Mg2SeS [P-4m2], holes; r2SCAN with spin–orbit coupling; highest power factor over relaxation time (300 K): 32 ×10¹⁰ W/(m K² s); highest power factor over relaxation time (600 K): 63 ×10¹⁰ W/(m K² s); highest power factor over relaxation time (900 K): 79 ×10¹⁰ W/(m K² s)
ordered Ga0.25Al0.75As [P-43m], electrons as charge carriers; HSE06 with spin–orbit coupling; highest power factor over relaxation time (with a coefficient of at least 100 microvolt per K, 300 K): 5.6 ×10¹⁰ W/(m K² s); highest power factor over relaxation time (with a coefficient of at least 100 microvolt per K, 600 K): 29 ×10¹⁰ W/(m K² s); highest power factor over relaxation time (with a coefficient of at least 100 microvolt per K, 900 K): 60 ×10¹⁰ W/(m K² s)